crystal	case	method	remark	result
a C dangling bond (backed by three Si) with added F near the interface of SiO2 on the polar faces of 4H-SiC	0.9 Å into the 4H-SiC from interface 2, the C face, (000-1), of 4H-SiC against SiO2	HSE06 hybrid DFT	one site in one model; the site was built around H, so may be tight; a lower structure may be missing; not checked against measurements	binding energy (positive if bound) relative to a free F atom (charge 0 before and after) 3.81 eV; binding energy (positive if bound) relative to a free F atom (Fermi level at the VBM of 4H-SiC) 3.81 eV; binding energy (positive if bound) relative to a free F atom (Fermi level at mid-gap of 4H-SiC) 3.81 eV; binding energy (positive if bound) relative to a free F atom (Fermi level at the CBM of 4H-SiC) 2.52 eV
regular Si-Si bond with added F near the interface of nitrided SiO2 on Si(001)	1.2 Å into the Si from interface 1	HISS	one site in one model; not checked against measurements	binding energy (positive if bound) relative to a free F atom (Fermi level at the VBM of Si) 5.00 eV; binding energy (positive if bound) relative to a free F atom (Fermi level at mid-gap of Si) 4.30 eV; binding energy (positive if bound) relative to a free F atom (Fermi level at the CBM of Si) 4.10 eV
Si dangling bond (backed by two O and one Ge) with added F near the interface of SiO2 on Ge(001)	1.1 Å into the amorphous SiO2 from interface 2	HISS	one site in one model; the site was built around H, so may be tight; a lower structure may be missing; not checked against measurements	binding energy (positive if bound) relative to a free F atom (Fermi level at the VBM of Ge) 5.26 eV; binding energy (positive if bound) relative to a free F atom (Fermi level at mid-gap of Ge) 5.72 eV; binding energy (positive if bound) relative to a free F atom (Fermi level at the CBM of Ge) 6.19 eV
O vacancy with added F near the amorphous Al$_2$O$_3$/amorphous In$_3$GaZn$_2$O$_8$ interface	0.6 Å into the amorphous In3GaZn2O8 from interface 2	HSE06 hybrid DFT	one site in one model; a lower structure may be missing; not checked against measurements	binding energy (positive if bound) relative to a free F atom (Fermi level at the VBM of amorphous In3GaZn2O8) 3.62 eV; binding energy (positive if bound) relative to a free F atom (Fermi level at mid-gap of amorphous In3GaZn2O8) 4.76 eV; binding energy (positive if bound) relative to a free F atom (Fermi level at the CBM of amorphous In3GaZn2O8) 5.89 eV
O vacancy with added F near the amorphous HfO$_2$/amorphous InGa$_3$Zn$_2$O$_8$ interface	0.7 Å into the amorphous InGa3Zn2O8 from interface 1	HISS	one site in one model; includes a wider rearrangement of the stack; not checked against measurements	binding energy (positive if bound) relative to a free F atom (charge +1 before and after) 5.64 eV
C on O's site with added F near the interface of amorphous SiO$_2$ on amorphous InGaZnO$_4$ (model 2)	2.0 Å into the amorphous InGaZnO4 from interface 1	r2SCAN meta-GGA	one site in one model; includes a wider rearrangement of the stack; an unsure charge correction; not checked against measurements	binding energy (positive if bound) relative to a free F atom (charge +3 before and after) 4.32 eV; binding energy (positive if bound) relative to a free F atom (Fermi level at the VBM of amorphous InGaZnO4) 2.30 eV; binding energy (positive if bound) relative to a free F atom (Fermi level at mid-gap of amorphous InGaZnO4) 3.06 eV; binding energy (positive if bound) relative to a free F atom (Fermi level at the CBM of amorphous InGaZnO4) 3.81 eV
N on O's site with added F near the interface of amorphous Al2O3 on amorphous InGaZnO4	6.5 Å into the amorphous InGaZnO4 from interface 1	r2SCAN meta-GGA	one site in one model; includes a wider rearrangement of the stack; its depth differs with its charge; not checked against measurements	binding energy (positive if bound) relative to a free F atom (charge +3 before and after) 3.43 eV; binding energy (positive if bound) relative to a free F atom (charge +1 before and after) 3.22 eV
an O vacancy with added F near the interface of amorphous HfO2 on amorphous In2O3	6.5 Å into the amorphous In2O3 from interface 1	HISS	one site in one model; not checked against measurements	binding energy (positive if bound) relative to a free F atom (charge +1 before and after) 6.06 eV
O vacancy with added F near the amorphous HfO$_2$/amorphous InGaZnO$_4$ interface	1.0 Å into the amorphous InGaZnO4 from interface 1	HSE06 hybrid DFT	one site in one model; not checked against measurements	binding energy (positive if bound) relative to a free F atom (charge 0 before and after) 4.14 eV
Ga dangling bond (backed by three N) with added F near the interface of SiO2 on the polar faces of GaN	0.7 Å into the GaN from interface 1, the Ga face, (0001), of GaN against SiO2	HSE06 hybrid DFT	one site in one model; the site was built around H, so may be tight; a lower structure may be missing; not checked against measurements	binding energy (positive if bound) relative to a free F atom (charge 0 before and after) 5.21 eV; binding energy (positive if bound) relative to a free F atom (Fermi level at the VBM of GaN) 2.20 eV; binding energy (positive if bound) relative to a free F atom (Fermi level at mid-gap of GaN) 3.81 eV; binding energy (positive if bound) relative to a free F atom (Fermi level at the CBM of GaN) 5.21 eV
N vacancy with added F near the interface of pseudomorphic Al0.25Ga0.75N on GaN(0001)	1.6 Å into the GaN from interface 1, the Ga face, (0001), of GaN against Al0.25Ga0.75N	r2SCAN meta-GGA	one site in one model; not checked against measurements	binding energy (positive if bound) relative to a free F atom (charge +2 before and after) 6.45 eV; binding energy (positive if bound) relative to a free F atom (charge +1 before and after) 4.04 eV; binding energy (positive if bound) relative to a free F atom (charge 0 before and after) 4.57 eV; binding energy (positive if bound) relative to a free F atom (Fermi level at the VBM of GaN) 6.33 eV; binding energy (positive if bound) relative to a free F atom (Fermi level at mid-gap of GaN) 5.15 eV; binding energy (positive if bound) relative to a free F atom (Fermi level at the CBM of GaN) 4.52 eV
O vacancy with added F near the amorphous Al$_2$O$_3$/amorphous SiO$_2$ interface	0.6 Å into the amorphous Al2O3 from interface 1	HSE06 hybrid DFT	one site in one model; not checked against measurements	binding energy (positive if bound) relative to a free F atom (charge 0 before and after) 3.93 eV
O vacancy with added F near the amorphous HfO$_2$/amorphous In$_3$GaZn$_2$O$_8$ interface	0.0 Å into the amorphous HfO2 from interface 2	HISS	one site in one model; includes a wider rearrangement of the stack; a lower structure may be missing; not checked against measurements	binding energy (positive if bound) relative to a free F atom (Fermi level at the VBM of amorphous In3GaZn2O8) 2.36 eV; binding energy (positive if bound) relative to a free F atom (Fermi level at mid-gap of amorphous In3GaZn2O8) 3.96 eV; binding energy (positive if bound) relative to a free F atom (Fermi level at the CBM of amorphous In3GaZn2O8) 5.55 eV
an O vacancy with added F near the interface of orthorhombic Hf0.5Zr0.5O2(100) on amorphous SiO2	0.7 Å into the orthorhombic Hf0.5Zr0.5O2 from interface 1	HISS	one site in one model; not checked against measurements	binding energy (positive if bound) relative to a free F atom (charge +1 before and after) 7.03 eV; binding energy (positive if bound) relative to a free F atom (charge 0 before and after) 6.59 eV; binding energy (positive if bound) relative to a free F atom (Fermi level at the VBM of orthorhombic Hf0.5Zr0.5O2) 1.99 eV; binding energy (positive if bound) relative to a free F atom (Fermi level at mid-gap of orthorhombic Hf0.5Zr0.5O2) 5.21 eV; binding energy (positive if bound) relative to a free F atom (Fermi level at the CBM of orthorhombic Hf0.5Zr0.5O2) 6.59 eV
N dangling bond (backed by three Ga) with added F near the interface of Al2O3 on GaN(0001)	1.3 Å into the GaN from interface 2, the N face, (000-1), of GaN against Al2O3	HSE06 hybrid DFT	one site in one model; the site was built around H, so may be tight; a lower structure may be missing; not checked against measurements	binding energy (positive if bound) relative to a free F atom (charge 0 before and after) 2.41 eV; binding energy (positive if bound) relative to a free F atom (Fermi level at the VBM of GaN) 2.41 eV
O vacancy with added F near the amorphous HfO$_2$/amorphous InGaZn$_4$O$_7$ interface	1.8 Å into the amorphous HfO2 from interface 1	HSE06 hybrid DFT	one site in one model; the defect moves or rebonds away from this site; a lower structure may be missing; not checked against measurements	binding energy (positive if bound) relative to a free F atom (Fermi level at the VBM of amorphous InGaZn4O7) 1.48 eV; binding energy (positive if bound) relative to a free F atom (Fermi level at mid-gap of amorphous InGaZn4O7) 2.72 eV; binding energy (positive if bound) relative to a free F atom (Fermi level at the CBM of amorphous InGaZn4O7) 3.95 eV
As dangling bond (backed by one Al, one Ga and one In) with added F near the interface of Al2O3 on As-terminated In0.5Ga0.5As(001)	1.1 Å into the In0.5Ga0.5As from interface 1, the upper As-terminated (001) face of In0.5Ga0.5As against Al2O3	r2SCAN meta-GGA	one site in one model; the site was built around H, so may be tight; a lower structure may be missing; the passivant doesn't stay bonded at the defect; the defect moves or rebonds away from this site; not checked against measurements	binding energy (positive if bound) relative to a free F atom (charge 0 before and after) 5.59 eV; binding energy (positive if bound) relative to a free F atom (charge -1 before and after) 5.49 eV; binding energy (positive if bound) relative to a free F atom (Fermi level at the VBM of In0.5Ga0.5As) 5.31 eV; binding energy (positive if bound) relative to a free F atom (Fermi level at mid-gap of In0.5Ga0.5As) 5.40 eV; binding energy (positive if bound) relative to a free F atom (Fermi level at the CBM of In0.5Ga0.5As) 5.50 eV
O vacancy with added F near the amorphous Al$_2$O$_3$/amorphous InGaZn$_4$O$_7$ interface	1.0 Å into the amorphous InGaZn4O7 from interface 1	r2SCAN meta-GGA	one site in one model; not checked against measurements	binding energy (positive if bound) relative to a free F atom (charge +1 before and after) 6.50 eV